DFT results

[DFT-r2SCAN] Ca2Cu3AlGe4 [P-4m2]: shear modulus μ = 47 GPa, Young's modulus = 119 GPa